First-principles data

| Formula | Space group | System | Theory | Result |
|---|---|---|---|---|
| Ta2VWN4 | P3m1, #156 | -2.4% biaxial strain in the (0001) plane | MVS | theoretical band gap 0.0 eV |
| Sr3MoO6 | C2/m, #12 | at 10 GPa | HSE06 | threshold energy for strong absorption (10 per micrometer) 4.398 eV; R at 589 nm 12.62 %; real part of the complex refractive index at 589 nm 2.102; imaginary part of the refractive index at 589 nm 0.000; real part of the complex refractive index at 193 nm 1.445; imaginary part of the refractive index at 193 nm 0.803 |
| Zn2SeTe | P-4m2, #115 | - | PBEsol | cell parameter a 4.147 Å; c 5.842 Å; calculated density 5.576 g/cm³; nearest-neighbor distance averaged over all atoms 2.507 Å |
| CuZn2P2O8 | P-1 | -3.6% biaxial strain in the (100) plane | GAM | net magnetic moment μ 0.1 μB per atom |
| Li2MgSnS4 | I-4, #82 | - | LDA | direction-averaged hole mass mh (harmonic mean) 0.720 m₀ |
| FeNi9Li2 | P4/mmm, #123 | - | PET-OMat-S (machine-learned potential) | lowest zone-center optical phonon frequency (negative if imaginary) 105.1 cm^-1 |
| PbVF6 | R-3m, #166 | - | PBEsol | density of states within about 0.2 eV of the Fermi energy 0.865 states/eV per atom; spin polarisation of the electronic states near the Fermi level 100 %; max. atomic spin moment ms 0.953 μB |
| Ag2CuPS4 | Aem2, #39 | - | r2SCAN | average electron effective mass 0.23 m₀ |